Simulation summary

PBEsol on rescaled r2SCAN geometries gives a free-standing 1.33 nm diameter [111] nanowire of IrAl [Pm-3m, No. 221] (54 atoms per unit cell, composition Al27Ir27, T = 300 K, transport along the wire axis) (remark: not checked against measurements; functionals differ widely on its moments; its moments gain little, and may vanish with more k-points; the k-mesh may miscount a channel) a ballistic conductance G with a rigid -0.2 eV shift of the Fermi level of 7.09 G₀, a ballistic conductance G with a rigid -0.1 eV shift of the Fermi level of 6.71 G₀, a ballistic conductance G with a rigid +0.1 eV shift of the Fermi level of 5.65 G₀ and a ballistic conductance G with a rigid +0.2 eV shift of the Fermi level of 5.24 G₀.
PBEsol + non-self-consistent spin-orbit coupling on rescaled r2SCAN geometries predicts that a free-standing 0.8 nm diameter [2-1-10] nanowire of ruthenium metal [P63/mmc, No. 194] (10 atoms per unit cell, T = 300 K, transport along the wire axis) (remark: not checked against measurements; functionals differ widely on its moments) has a ballistic conductance G with a rigid -0.2 eV shift of the Fermi level of 8.10 G₀, a ballistic conductance G with a rigid -0.1 eV shift of the Fermi level of 8.36 G₀, a ballistic conductance G with a rigid +0.1 eV shift of the Fermi level of 10.8 G₀ and a ballistic conductance G with a rigid +0.2 eV shift of the Fermi level of 9.85 G₀.
RPBE on rescaled r2SCAN geometries gives a free-standing 1.7 nm diameter [100] nanowire of tungsten [Im-3m, No. 229] (45 atoms per unit cell, T = 300 K, transport along the wire axis) (remark: not checked against measurements; the k-mesh may miscount a channel) a ballistic Landauer conductance of 26.5 G₀, an area-normalized ballistic conductance of 0.893 ×10¹⁵ S/m², an area-normalized ballistic conductance relative to bulk of 0.991 and a conductivity relative to bulk at the same constant relaxation time of 0.533.
PBEsol on rescaled r2SCAN geometries predicts that a free-standing 1.28 nm diameter [110] nanowire of aluminum [Fm-3m, No. 225] (23 atoms per unit cell, T = 300 K, transport along the wire axis) (remark: not checked against measurements) has a ballistic conductance G with a rigid -0.2 eV shift of the Fermi level of 24.3 G₀, a ballistic conductance G with a rigid -0.1 eV shift of the Fermi level of 23.7 G₀, a ballistic conductance G with a rigid +0.1 eV shift of the Fermi level of 26.4 G₀ and a ballistic conductance G with a rigid +0.2 eV shift of the Fermi level of 26.0 G₀.
RPBE on rescaled r2SCAN geometries predicts that a free-standing 0.76 nm diameter [110] nanowire of titanium aluminide [P4/mmm, No. 123] (indices of the four-atom cell, 8 atoms per repeat, as Al4Ti4, 300 K, current along the wire) (remark: not checked against measurements) has a ballistic conductance G with a rigid -0.2 eV shift of the Fermi level of 3.64 G₀, a ballistic conductance G with a rigid -0.1 eV shift of the Fermi level of 4.77 G₀, a ballistic conductance G with a rigid +0.1 eV shift of the Fermi level of 4.05 G₀ and a ballistic conductance G with a rigid +0.2 eV shift of the Fermi level of 3.08 G₀.
DFT-PBEsol predicts that a free-standing 1.31 nm diameter [110] nanowire of CoAl [Pm-3m] (48 atoms per repeat, as Al24Co24, 300 K, current along the wire) (remark: not checked against measurements; the k-mesh may miscount a channel) has a ballistic Landauer conductance of 7.14 G₀, an area-normalized ballistic conductance of 0.409 ×10¹⁵ S/m², an area-normalized ballistic conductance relative to bulk of 0.937, a conductivity relative to bulk at the same constant relaxation time of 0.535 and a majority-spin fraction of the ballistic conductance of 47 %.
RPBE on rescaled r2SCAN geometries predicts that a free-standing 0.56 nm diameter [100] nanowire of molybdenum disilicide [I4/mmm, No. 139] (6 atoms per unit cell, composition Mo2Si4, T = 300 K, transport along the wire axis) (remark: not checked against measurements; partly reconstructed from the ideal cut; gapped, so only thermal carriers conduct and the value is very unsure) has a ballistic Landauer conductance of 1.07 G₀, an area-normalized ballistic conductance of 0.326 ×10¹⁵ S/m², an area-normalized ballistic conductance relative to bulk of 2.93 and a conductivity relative to bulk at the same constant relaxation time of 1.94.
PBEsol on rescaled r2SCAN geometries predicts that a free-standing 0.47 nm diameter [001] nanowire of rhodium silicide [Pnma, No. 62] (8 atoms per unit cell, composition Rh4Si4, T = 300 K, transport along the wire axis) (remark: not checked against measurements; partly reconstructed from the ideal cut) has a ballistic conductance G with a rigid -0.2 eV shift of the Fermi level of 1.83 G₀, a ballistic conductance G with a rigid -0.1 eV shift of the Fermi level of 0.554 G₀, a ballistic conductance G with a rigid +0.1 eV shift of the Fermi level of 0.587 G₀ and a ballistic conductance G with a rigid +0.2 eV shift of the Fermi level of 1.76 G₀.
DFT-r2SCAN predicts that a free-standing 0.79 nm diameter [110] nanowire of molybdenum [Im-3m, No. 229] (14 atoms per unit cell, T = 300 K, transport along the wire axis) (remark: not checked against measurements; magnetic here, unlike the bulk, perhaps spuriously) has a ballistic conductance G with a rigid -0.2 eV shift of the Fermi level of 4.74 G₀, a ballistic conductance G with a rigid -0.1 eV shift of the Fermi level of 4.62 G₀, a ballistic conductance G with a rigid +0.1 eV shift of the Fermi level of 8.10 G₀ and a ballistic conductance G with a rigid +0.2 eV shift of the Fermi level of 8.09 G₀.
r2SCAN on rescaled PBEsol geometries predicts that a free-standing 0.86 nm diameter [100] nanowire of platinum [Fm-3m, No. 225] (15 atoms per unit cell, T = 300 K, transport along the wire axis) (remark: not checked against measurements) has a ballistic conductance G with a rigid -0.2 eV shift of the Fermi level of 6.17 G₀, a ballistic conductance G with a rigid -0.1 eV shift of the Fermi level of 5.38 G₀, a ballistic conductance G with a rigid +0.1 eV shift of the Fermi level of 4.04 G₀ and a ballistic conductance G with a rigid +0.2 eV shift of the Fermi level of 5.29 G₀.
RPBE on rescaled r2SCAN geometries gives a free-standing 1.23 nm diameter [10-10] nanowire of tantalum mononitride [P-6m2, No. 187] (56 atoms per unit cell, composition Ta28N28, T = 300 K, transport along the wire axis) (remark: not checked against measurements; very sensitive to the Fermi level; the k-mesh may miscount a channel) a ballistic conductance G with a rigid -0.2 eV shift of the Fermi level of 2.94 G₀, a ballistic conductance G with a rigid -0.1 eV shift of the Fermi level of 2.46 G₀, a ballistic conductance G with a rigid +0.1 eV shift of the Fermi level of 2.63 G₀ and a ballistic conductance G with a rigid +0.2 eV shift of the Fermi level of 2.99 G₀.
DFT-r2SCAN predicts that a free-standing 0.77 nm diameter [001] nanowire of tungsten disilicide [I4/mmm, No. 139] (27 atoms per unit cell, composition W9Si18, T = 300 K, transport along the wire axis) (remark: not checked against measurements; magnetic here, unlike the bulk, perhaps spuriously; not relaxed again in its lowest spin state; another spin state competes; the k-mesh may miscount a channel) has a ballistic conductance G with a rigid -0.2 eV shift of the Fermi level of 7.20 G₀, a ballistic conductance G with a rigid -0.1 eV shift of the Fermi level of 7.84 G₀, a ballistic conductance G with a rigid +0.1 eV shift of the Fermi level of 5.06 G₀ and a ballistic conductance G with a rigid +0.2 eV shift of the Fermi level of 4.39 G₀.
DFT-r2SCAN gives a free-standing 1.21 nm diameter [2-1-10] nanowire of WC [P-6m2] (32 atoms per repeat, as W16C16, 300 K, current along the wire) (remark: not checked against measurements; magnetic here, unlike the bulk, perhaps spuriously; functionals differ widely on its moments; its moments gain little, and may vanish with more k-points) a ballistic conductance G with a rigid -0.2 eV shift of the Fermi level of 7.04 G₀, a ballistic conductance G with a rigid -0.1 eV shift of the Fermi level of 6.03 G₀, a ballistic conductance G with a rigid +0.1 eV shift of the Fermi level of 7.29 G₀ and a ballistic conductance G with a rigid +0.2 eV shift of the Fermi level of 6.95 G₀.
PBEsol on rescaled r2SCAN geometries gives a free-standing 0.46 nm diameter [0001] nanowire of osmium [P63/mmc, No. 194] (5 atoms per unit cell, T = 300 K, transport along the wire axis) (remark: not checked against measurements; the relaxation wasn't fully converged; functionals differ widely on its moments) a ballistic conductance G with a rigid -0.2 eV shift of the Fermi level of 3.36 G₀, a ballistic conductance G with a rigid -0.1 eV shift of the Fermi level of 4.39 G₀, a ballistic conductance G with a rigid +0.1 eV shift of the Fermi level of 5.43 G₀ and a ballistic conductance G with a rigid +0.2 eV shift of the Fermi level of 5.29 G₀.
PBEsol + non-self-consistent spin-orbit coupling on rescaled r2SCAN geometries gives a free-standing 0.65 nm diameter [100] nanowire of Ir [Fm-3m] (9 atoms per repeat, 300 K, current along the wire) (remark: not checked against measurements; functionals differ widely on its moments; its moments gain little, and may vanish with more k-points) a ballistic Landauer conductance of 4.21 G₀, an area-normalized ballistic conductance of 0.987 ×10¹⁵ S/m², an area-normalized ballistic conductance relative to bulk of 0.507 and a conductivity relative to bulk at the same constant relaxation time of 0.146.
DFT-r2SCAN gives a free-standing 1.27 nm diameter [111] nanowire of nickel monoaluminide [Pm-3m, No. 221] (54 atoms per unit cell, composition Al27Ni27, T = 300 K, transport along the wire axis) (remark: not checked against measurements) a ballistic Landauer conductance of 12.2 G₀, an area-normalized ballistic conductance of 0.743 ×10¹⁵ S/m², an area-normalized ballistic conductance relative to bulk of 0.687 and a conductivity relative to bulk at the same constant relaxation time of 0.469.